First-principles data

At the PBEsol on rescaled r²SCAN geometries level, F trapped at a vacancy in Ag (Fm-3m) (vacancies in equilibrium, under 1 bar each of HF and H2, if no compound forms) (remark: not checked against measurements; it has a very soft mode at the vacancy, so its vibrations are rough) shows a log10 of the fluorine solubility (atoms per host atom) at 100 °C of -21.5, a log10 of the fluorine solubility (atoms per host atom) at 400 °C of -12.7 and a log10 of the fluorine solubility (atoms per host atom) at 800 °C of -8.5.
At the rev-vdW-DF2 level, the (112) surface of Pt2Si (I4/mmm) (axes: 4.0 × 4.0 × 6.0 Å) (remark: not checked against measurements) shows a work function of 5.45 eV. In experiments on Pt2Si (I4/mmm), the work function is 5.6 eV (approximate mid-value of reported values).
At the PBEsol level, O diffusion along the Σ9 (114)[1-10] symmetric tilt grain boundary in bcc Mo (remark: the same calculation in r2SCAN missed its lab check) shows an energy of O in the substitutional position above its ground-state configuration there of 1.02 eV and a relative stability of the O interstitial (energy above the lowest-energy O state there) of 0.00 eV.
According to LAK on r²SCAN geometries, Sn-substituted GaN (P63mc, Ga-site dopant fraction 2.78%, dopant concentration 1.2×10²¹ cm⁻³) (periodic neutral impurities, r2SCAN lattice of the undoped host, spin-orbit coupling neglected) (remark: the same calculation in HSE06 missed its lab check) has a calculated carrier-induced bandgap shift at matched electron density (undoped host, uniform neutralising background) of -0.022 eV, an upward shift of the absorption onset energy (pristine host, same electron density, uniform neutralising background) of 1.471 eV, an electron optical effective mass (undoped host, same electron concentration, jellium background) of 0.459 m0 and a bare plasma frequency ωp of the dopant-free host with equally many electrons in jellium of 1.91 eV.
According to r²SCAN+rVV10, Lu/Ta co-substituted Pca2₁ Hf0.5Zr0.5O2 (Lu on 12.5% of cation sites, Ta on 12.5% of cation sites) (all stresses relaxed to zero, one SQS model Hf12Zr12Lu4Ta4O64, homogeneous (not domain-wall) switching with polar and spacer layers swapped) (remark: this method missed its lab check; another path to the same state is lower; real films switch at far lower fields) has an intrinsic coercive field from the maximum slope of the switching path, forward of 13.4 MV/cm and an intrinsic coercive field from the maximum slope of the switching path, backward of 14.0 MV/cm.
At the PBEsol on HSE06 geometries level, the As–vacancy pair (E center) in elemental silicon (charge 0, spin 1/2, about Cs symmetry, nucleus: Si with 3 Si at 2.36 to 2.49 Å, 3.66 Å from the atom with the most spin, mean of 2 alike) (remark: the isotropic part lacks core polarization) shows a ²⁹Si Fermi contact term of -32.4 MHz and an anisotropic part b of the silicon-29 hyperfine interaction (where A∥ = a + 2b) of -2.08 MHz.
According to HSE06, a substitutional Ge atom in trigonal tellurium (P3121, no. 152) (remark: a further charge may be stable; this method missed its lab check) has a most positive stable charge of 0.00 e and a lowest stable charge state of -2 e.
According to HSE06, La in place of Hf in the a-HfO2 stack between W(110) electrodes, with an added 6.2 O/nm² (distance to the outermost electrode plane 9.1 Å, interface 2, in am-HfO2, coordination 7 O, sheet density 8.8×10¹³ cm⁻²) (remark: one site in one model; includes a wider rearrangement of the stack; a hybrid's energy for a metal is a doubtful reference; not checked against measurements) has a formation energy at the electrode Fermi level, referenced to dhcp La and hcp Hf of -1.12 eV.
According to harmonic transition-state theory on RPBE//rev-vdW-DF2, the reaction cyclo[CH(SiCl2)CHCHCHCH]* → (Cp)* + SiCl2* on Ni/Si-terminated NiSi(010) (axes b < a < c) has a log10 of the forward rate constant in s⁻¹ at 200 °C of 3.0, a log10 of the forward rate constant in s⁻¹ at 300 °C of 4.8, a log10 of the forward rate constant in s⁻¹ at 400 °C of 6.0 and a log10(k_rev/s⁻¹) at 300 °C, per site at unit coverages of 1.7.
At the transition-state theory on optB88-vdW//r²SCAN+rVV10 (no better than guessing on published processes) level, the initial uptake of HfCl4 after the inhibitor trimethoxy(propyl)silane (100 Pa; a full layer wherever it stays) on W(110) (bare) against a-Si3N4 terminated by NH2 at 4.3 per nm² and NH at 4.3 per nm² (partial pressure of the precursor: 10 Pa) (remark: r2SCAN+rVV10 missed its lab check on sticking probabilities; first steps on ideal surfaces, not a film's selectivity; one patch of a glass that a learned potential made; the slab has a lower form; this approach missed its lab check on selectivity) shows a log10 of the W(110)/Si3N4 uptake rate ratio at 150 °C of 0.0.
According to HSE06 on r²SCAN geometries, the intrinsic stacking fault on (111) in a random zinc-blende Cd0.75Mg0.25Te alloy (without segregation) (remark: the same calculation in r2SCAN missed its lab check) has a stacking-fault energy γSF of 6.0 mJ/m².
According to LAK on r²SCAN geometries, an In atom (bonded to 5 O; 3.66 Å from the defect) at interstitial H (charge +1; as a hydroxyl; nearest metals Ga at 2.4 Å, Zn at 2.5 Å, Ga at 2.7 Å, Ga at 3.4 Å and Zn at 3.5 Å) in a-InGaZnO4 (low density, 5.24 g/cc) (remark: such values missed their lab check, which had only other elements; a learned potential made the glass) has a ¹¹⁵In quadrupole coupling C_Q (eQV_zz/h) of -377 MHz.
According to a collision-limit estimate on CCSD(T)//PBE0-D3(BJ) with Lindemann falloff, the gas-phase reaction MoOF4 → MoF4 + O (remark: not checked against measurements) has a log k upper limit (base 10, k in s⁻¹) at 300 °C and 100 Pa N2 of -33.7.
At the transition-state theory on HSE06-D3(BJ)//r²SCAN+rVV10 level, the reaction O-H* + RuCpEt(CO)2 → O-Ru(C5H5)(CO)2* + C2H6 (RuCpEt(CO)2 = dicarbonyl(cyclopentadienyl)(ethyl)ruthenium) at a full inhibitor layer of acetic acid (bound by AcOH + OH* → C2H3O2* + H2O; 0.7 per nm²) on methylated a-SiO2 representing SiOCH, with surface densities of 2.8 nm⁻² for Si-CH3 and 1.4 nm⁻² for OH (supercell area 1.45 nm², p_gas = 10 Pa) (remark: not checked against measurements; one patch of a glass that a learned potential made; the slab may have a lower form; with estimated vibrations) shows a log10 of the surface reaction rate constant relative to the adsorbed state, k in s⁻¹, T = 250 °C of -9.5.
According to HSE06, amorphous gallium zinc oxide (Ga:Zn = 1:1 in atomic ratio) with interstitial hydrogen (N = 162 atoms, sample 5, EF − E_CBM = 0, with respect to ½H2) (remark: a learned potential made the glass; the activation energy is too high, to judge by measurements) has a formation plus migration energy for long-range diffusion, from the lowest-energy site, charge state +1 of 0.89 eV.
At the r²SCAN+SOC level, Nb4 O6 Sr1 (P4/mmm, no. 123) (crystal structure from r2SCAN) shows an average Fermi velocity of 4.95 ×10⁵ m/s.
According to HSE06 on r²SCAN geometries, silicon (space group Fd-3m) with a substitutional tellurium concentration of 1.5×10²¹ atoms/cm³ (3.12 at.%) (periodic neutral impurities, r2SCAN lattice of the undoped host, spin-orbit coupling neglected) (remark: not checked against measurements) has a Fermi level position with respect to the conduction band edge (EF − Ec) of 0.560 eV.
At the HSE06-D3(BJ)//r²SCAN+rVV10 level, the etch step (*N)2(*NH)SnF + H2O(g) → (*N)2SnF(OH)···*NH2 (H2O adding across the Sn-N back bond (to *NH); Sn in place of the reacting Si atom) on β-Si3N4(0001) with NH2 and NH coverages of 6.0 and 6.0 nm⁻² (1.50 nm² surface cell) (remark: r2SCAN+rVV10 missed its lab check on barriers) shows an activation energy from the adsorbed state of 0.60 eV, a saddle-point energy relative to the separated-reactant asymptote of 0.19 eV, a reverse activation energy of 0.94 eV and an effective activation energy Ea,eff (greatest rise from any state to any later state) of 0.60 eV.
According to RPBE//rev-vdW-DF2, the surface reaction MoBr4(ads) + SiH3(ads) → MoBr3(ads) + SiH3Br(ads) on Si-terminated tetragonal MoSi2(112) (remark: only an estimate, as no saddle converged) has a reaction barrier referenced to the separately adsorbed reactants of 0.52 eV.
At the ωB97M-V//ωB97X-D3(BJ) level, the unimolecular decomposition of the free PH2F cation to F + PH2⁺ (remark: not checked against measurements) shows a ΔE_diss(0 K) of 4.48 eV.
According to r²SCAN with HSE06 band edges, a P-on-O substitution in argutite (germanium oxide) (remark: such peaks were too low in GaN; this method missed its lab check on levels) has a peak emission energy Eem for hole capture at charge -1 (if radiative) of 2.54 eV.
At the LAK on r²SCAN geometries level, an O atom (bonded to 3 In; 3.49 Å from the defect) at interstitial H (charge +1; as a hydroxyl; nearest metals Ga at 2.4 Å, In at 2.6 Å, In at 2.6 Å, In at 2.9 Å and In at 3.2 Å) in a-InGaO (In:Ga = 1:1) (remark: such values missed their lab check; a learned potential made the glass) shows a ¹⁷O quadrupolar coupling constant C_Q of 4.20 MHz.
According to r²SCAN+rVV10, a free-standing (011) film of 8 cation layers cut from polar orthorhombic (Pca21) ZrO2 (polar axis c, with 1 × (F⁻ added on the positive face and H⁺ added on the negative face) per 38 Å² cell) (remark: not checked against measurements; sensitive to the arrangement of H) has a vacuum level on the side the polarization points toward minus that on the opposite side of 2.37 eV.
According to PBEsol ΔSCF on r²SCAN+rVV10 geometries, a surface Ir atom (bonded to 9 Ir, and to C and Co of the adsorbate; 0.2 Å above the adsorbate-free surface's top heavy atom) beside intact adsorbed CoCp2 on bare (111)-oriented iridium surface (at a coverage of 0.98/nm²) (remark: its lab check passed, but had no case like this; partly dissociated, with a bond stretched by over 18%) has an Ir 4f7/2 binding energy (referenced to the Fermi level, calibrated to one measured line) of 60.54 eV and a ΔBE(Ir 4f7/2) vs. the substrate peak of -0.27 eV.